First-principles data

* CSi (space group P6₃mc), biaxial ε∥ = +0.5%, (0001) plane: PBEsol (remark: doubtful) average electron effective mass 0.41 mₑ [experiment: unstrained CSi (alpha, wurtzite, P63mc): electron mass 0.6 m_e (300 K)]
* Ba₄O₁₂SnZr₃ (space group Im3̄m): PBE direction-averaged hole mass mh (harmonic mean) 1.202 mₑ
* orthorhombic tridymite (SiO2) (space group C2221): HSE06+D3(BJ)-ATM calculated energy gap 7.36 eV [experiment: SiO2 (amorphous, fused silica): band gap 8.9 eV]
* AlGa₂InO₆ (space group R3), +1% [0001] uniaxial strain: PBE V/N 10.5 Å³/atom
* AuGa₃Sm (space group I4̄m2): PBE mass per unit volume 8.960 g/cm^3, mean nearest-neighbor separation 2.709 angstrom, lattice constant a 4.365 angstrom, lattice parameter c 10.83 angstrom, avg. NN distance at the Au site (4 neighbors) 2.629 angstrom
* AgCu2In (space group P3m1): PBE+D3(BJ) (remark: doubtful) electronic density of states near the Fermi level (within about 0.2 eV) 0.279 states/eV per atom
* Hg₄SeTe₃ (space group P3m1): HSEsol calculated energy gap 0.00 eV
* CoNi₂W (space group F4̄3m), with the lattice vectors of FeCoNi₂: PBEsol mean nearest-neighbor separation 2.410 angstrom, avg. NN distance at the W site (8 neighbors) 2.410 angstrom
* CN₃Ti₄ (space group Pm3̄m), +1% [110] uniaxial strain: GFN1-xTB (tight binding) elastic strain energy 1.031 meV/atom, uniaxial stress (+ tensile, − compressive) 2.908 GPa
* Sc2Al2BN5 (space group R3m): vdW-DF-cx (remark: doubtful: it includes the strain energy of another functional's geometry) ΔHf -1.43 eV per atom
* InGaAsSb (space group Pmm2): PBEsol V/N 28.4 Å³/atom
* ThGa2 (space group P6/mmm): r2SCAN (remark: without LO-TO splitting) highest optical phonon frequency at Γ 265 cm^-1